Computed values

Crystal  Space group  System  Functional  Remark  Result
vapor-phase abstraction reaction of Si(OCH3)4 with oxygen atoms producing Si(OCH2)(OCH3)3 and OH  -  -  ωB97X-D3(BJ)  -  length of the first reactant's carbon–hydrogen bond undergoing reaction 1.10 Å; first-reactant Mayer bond order for the C–H bond that undergoes reaction 0.97; Hirshfeld partial charge on C at the reaction center of the first reactant -0.02 e
HfO2 (amorphous) on WS2 (monolayer)  -  O vacancy (charge +2; 2.1 Å into the amorphous HfO2 from the interface; nearest its centre are O at 1.9 Å, O at 2.4 Å and Hf at 2.4 Å) in a stack  PBEsol on HSE06+D3(BJ) geometries  atoms' shifts narrowly missed their lab check; one small model of the interface; includes a wider rearrangement of the stack  initial-state O 1s XPS shift produced by the defect at a single atomic site 2.6 Å from its center 0.54 eV; initial-state contribution to the defect-induced O 1s binding-energy shift ΔEB of an individual atom 2.8 Å from the defect center (algebraically lower of 2 distinct shifts at that distance) 0.06 eV; defect-induced initial-state O 1s binding-energy shift for one atom 2.8 Å from the defect center (higher-valued of 2 site types at that distance) 0.70 eV; initial-state O 1s XPS shift produced by the defect at a single atomic site 3.2 Å from its center 0.37 eV; initial-state O 1s XPS shift produced by the defect at a single atomic site 3.5 Å from its center 0.03 eV; initial-state Hf 4f XPS shift produced by the defect at a single atomic site 3.6 Å from its center 0.52 eV
Ge at an Ta site in a-Ta50C25N25  -  averaged over sites  RPBE on r²SCAN geometries  not checked against measurements; a learned potential made the glass  ΔE_sub, reference: bulk Ge, bulk Ta 2.78 eV
the reaction BHBr2* → BBr2* + H* on W(110)  -  -  RPBE//rev-vdW-DF2  not checked against measurements  surface reaction energy ΔE, each adsorbate in its own cell -0.04 eV
OH-bearing amorphous InGaZnO4 in reconstructed form, with OH exchanged for Br at 6.9 per nm²  -  recoil ejection of ZnBr from the surface, kick along the outward normal to the group ZnBr as a whole with ligands that it shared with its neighbours, which has 2 Zn-O, 1 Zn-Br, 1 Br-In and 1 Br-Zn bonds to the surface and whose Zn lies 1.66 Å below the highest atom, 1.16 nm² cell at 0 K, one trajectory after a recoil of 4.775 eV, the departing fragment being the kicked atoms with any ligands that hung on them, less any that have broken away  r²SCAN molecular dynamics  may be off, as the trajectory didn't conserve energy well; a learned potential made the glass  backward pull on the departing fragment at 23.04 fs 2.34 eV/Å; backward pull on the departing fragment at 44.04 fs 2.09 eV/Å; backward pull on the departing fragment at 74.04 fs 1.11 eV/Å; backward pull on the departing fragment at 104.04 fs 0.76 eV/Å; backward pull on the departing fragment at 140.04 fs 0.15 eV/Å; backward pull on the departing fragment at 179.04 fs 0.46 eV/Å
bare RuAl(110)  -  ordered monolayer of the phosphonic acid C6H2F5O3P (R-PO(OH)2 → RPO3H* + ½ H2, R = pentafluorophenyl), 3.19 molecules per nm², 2 per cell  BEEF-vdW on rev-vdW-DF2 geometries  this kind of calculation missed its lab check; r2SCAN+rVV10's magnetism here may be an artefact; such changes were mostly too negative  change in work function after coating (Δφ) -0.19 eV
a-In–Ga–Zn–O with cation ratio In:Ga:Zn = 3:1:2  -  In atom (with a share of the trapped electrons; neighbours O at 2.20, 2.26, 2.28, 2.40 and 2.59 Å; nearest metal In at 2.90 Å; 2.02 Å from the defect) at an O vacancy (charge 0; the missing O was bonded to 4 In; nearest metals In at 2.0 Å, In at 2.1 Å, In at 2.2 Å, In at 2.6 Å and Ga at 3.5 Å)  DFT (r2SCAN)  not checked against measurements; a learned potential made the glass; includes a lasting rearrangement of the glass; with the core hole its sign may differ  initial-state indium 1s core-electron binding energy minus its mean value in the film without defects 0.58 eV; In 1s BE shift (initial state only, same atom, defective minus pristine) 0.53 eV
α-quartz SiO2(10-10) (7.6 vicinal silanols nm⁻²)  -  band of the rock of CH3 bonded to Si (mixed with the antisymmetric Si-C stretch of CH3 bonded to Si; the 2nd highest in wavenumber of 3 such; 2 modes per cell) at the reacting site after the step O-H* + SiMe3(NMe2) → O-SiMe3* + HNMe2, 1.3 nm² supercell  HSE06-D3(BJ)  not checked against measurements; the product may have lower forms  per-cell infrared absorption intensity for light polarized normal to the surface 1.0 km/mol
iridium monosilicide (IrSi)  Pnma  V_Si–S complex, S with 6 Ir and 2 Si neighbors  DFT (r2SCAN)  not checked against measurements  interstitial S–vacancy binding energy without zero-point correction (positive = attractive) 4.52 eV; binding energy Eb between the vacancy and the S interstitial (zero-point vibrations included, positive if binding is favourable) 4.55 eV
gaseous Mo(CH3O)I3  -  -  ωB97M-V//ωB97X-D3(BJ)  -  GS spin multiplicity 3
free-standing (001) slab of monoclinic (P21/c) HfO2 with 6 cation layers  -  2×1 cell, bare, 1 Ce_Hf per 53 Å² cell, dopants in the middle layers  r²SCAN+rVV10  not checked against measurements  mean change on doping in the bond vectors of cation layer 1, counted from the surface, mean of both faces 0.03 Å; mean change on doping in the bond vectors of cation layer 2, counted from the surface, mean of both faces 0.05 Å; mean change on doping in the bond vectors of cation layer 3, counted from the surface, mean of both faces 0.08 Å
Ca and Hf co-doped wurtzite Al0.67Sc0.33N (8.33% and 8.33% of cation sites, respectively)  -  zero stress, single Al24Sc16Hf4Ca4N48 SQS, homogeneous polarization switching via the nonpolar h-BN-like phase  r²SCAN+rVV10  -  average relative displacement of anions and cations on polarization reversal 0.885 Å; mean effective charge of an anion over its switching displacement -3.11 e